crystal  space group  functional  remark  ω_max(Γ) [cm⁻¹]
CrNiO3  #148  CHGNet 0.3.0 (machine-learned potential)  without LO-TO splitting  505
BeZn4S4Te  #160  PBEsol  without LO-TO splitting  587